Computed values

| crystal | symmetry | functional | calculated energy band gap [eV] |
|---|---|---|---|
| Ba2Pt2Pd2P3 | I-4m2, No. 119 | DFT-HSE06 | 0.00 |
| ScIrAl | P-62m | HISS | 0.00 |